Computed values

## α-cristobalite SiO$_2$(101) with a surface fluorine density of 4.9 nm⁻², etch step (*O)3SiF + HCl(g) → (*O)2SiClF + *OH (HCl breaking the Si-O back bond), cell area 1.63 nm²
RPBE//r²SCAN+rVV10 results
remark: not checked against measurements
adsorption energy before reaction (negative if bound): 0.11 eV
reaction energy (from the separated reactants to the product): 1.34 eV
reaction energy (from the separated reactants to the product, at the best site found): 0.53 eV